Crystal  Symmetry  Functional  Remark  Highest Γ-point phonon frequency [1/cm]
ordered Na₀.₅Cs₀.₅BaCl₃  R3  DFT-PBEsol  without LO-TO splitting  218